Simulation summary

monoclinic Mg₂Si₂PSb₃ (C2, No. 5)
functional: PBEsol+D3(BJ)
enthalpy of formation: -0.04 eV/atom

tetragonal ZrMoN (P4/nmm, No. 129), ε_[110] = -0.5%, uniaxial
functional: PBEsol+DMFT
largest long-lived d-shell local moment in the paramagnetic state: 0.111 μ_B
largest instantaneous d-electron local moment: 1.736 μ_B
effective mass enhancement: 1.075